Calculated properties

r2SCAN + T-matrix and Boltzmann transport gives Co on the Si site in 4H-SiC (4H polytype, hexagonal (h) Si site, charge -2, 3 unpaired electrons, no free-carrier scattering, 1e20 defects/cm³) (remark: this method missed its lab check on dopants that give free carriers; the defect's scattering is probably a little low; leaves out scattering by the defect's spin or reorientation) a lattice thermal conductivity perpendicular to the c axis at 300 K of 221 W/m-K and a κ_L ∥ c at 300 K of 195 W/m-K.